Computed values

outward diffusion of H at the Ru(10-11) surface, the most weakly bound atom of an adsorbed layer of 15.1 H atoms/nm² (10 per cell), with the others left on the surface, from its most stable site up to 2.15 Å deep to that on the surface by RPBE on rescaled rev-vdW-DF2 geometries (remark: not checked against measurements; the saddle leads to a state with another adatom moved) => overall activation energy (no ZPE) 0.42 eV
hydroxylated monoclinic HfO2(001), with 7.6 bridging OH per nm², reaction O-H* + O-SiH(NMe2)2* → (O)2SiH(NMe2)* + HNMe2 (later ligand exchange; following O-H* + SiH(NMe2)3 → O-SiH(NMe2)2* + HNMe2; the grafted Si is bonded to one O of the surface), 1.06 nm² cell by rev-vdW-DF2//r²SCAN+rVV10 (remark: r2SCAN+rVV10 missed its lab check on barriers; a higher saddle may lie on the way; a lower path may exist; the path ends above the lowest product, and the step's own rise may be far lower) => overall barrier height including desorption, max(Ej − Ei) over all states i and later states j 0.92 eV
α-AlF3(11-20), ligand transfer F* + AlCl(CH3)2 → Cl* + AlF(CH3)2, which hands Cl to a top Al atom (originally bonded to 5 F), 1.39 nm² cell by RPBE//r²SCAN+rVV10 (remark: r2SCAN+rVV10 missed its lab check on barriers; a higher saddle may lie on the way; a lower path may exist; a more strongly bound state lies off this path) => highest overall barrier between any state and a later state, with the desorption step counted 1.09 eV
α-cristobalite SiO2(101) with 4.9 Cl per nm², etch step (*O)3SiCl + HF(g) + NH3(g) → (*O)2SiClF + *OH + NH3(g) (HF breaking the Si-O back bond, with NH3 as the proton's relay), 1.63 nm² cell by HSE06-D3(BJ)//r²SCAN+rVV10 with a CCSD(T) cluster correction (remark: r2SCAN+rVV10 missed its lab check on barriers; a better way to the gas may need less) => maximum energy increase from any state to any later state along the reaction path, counting desorption 1.06 eV
amorphous InGaZnO4 with 6.9 OH per nm², reaction O-H* + O-SiH2(NEt2)* → (O)2SiH2* + HNEt2 (later ligand exchange; following O-H* + SiH2(NEt2)2 → O-SiH2(NEt2)* + HNEt2; the grafted Si is bonded to one O of the surface), 1.16 nm² cell by r²SCAN+rVV10 (remark: this method missed its lab check on barriers; may be largely strain; one patch of a glass that a learned potential made; the path ends above the lowest product, and the step's own rise may be far lower) => energetic span δE, max(Ej − Ei) with state j after state i, desorption included 1.61 eV
bare (001)-oriented monoclinic ZrO2 surface, etch step *Zr + *OH + HCl(g) → *Zr-Cl + H2O(g) (HCl turning OH into H2O; once the site has reacted with 1 HCl), A_cell = 1.07 nm² by r²SCAN+rVV10 (remark: not checked against measurements; a higher saddle may lie on the way; a lower path may exist; includes a rearrangement after desorption; the reference surface relaxed to a lower form; the surface is metastable, as it has a lower form) => maximum energy increase from any state to any later state along the reaction path, counting desorption 0.51 eV
Rh(111) whose terrace holds 1.0 F atoms per nm², etch step *RhF3 + *F → RhF4(g) (the Rh is an adatom, and takes F from the terrace), 0.99 nm² slab cell by RPBE//r²SCAN+rVV10 (remark: not checked against measurements; a higher saddle may lie on the way; its electronic state is in doubt; r2SCAN+rVV10's magnetism here may be an artefact; the open-shell product is less sure) => highest overall barrier between any state and a later state, with the desorption step counted 2.25 eV
H diffusion toward the surface at the Si-terminated (021) face of C49-phase TiSi2, axes a < c < b, the most weakly bound atom of an adsorbed layer of 9.8 H atoms/nm² (8 per cell), with the others left on the surface, from its most stable site 2.37 to 4.73 Å deep to that up to 2.37 Å deep by RPBE on rescaled rev-vdW-DF2 geometries (remark: not checked against measurements; the real surface would probably be partly covered by its own adatoms; metastable, as a structure with another adatom moved lies lower; a lower minimum on the inner side makes the barrier from there higher; the saddle leads to a state with another adatom moved) => overall activation energy (no ZPE) 0.02 eV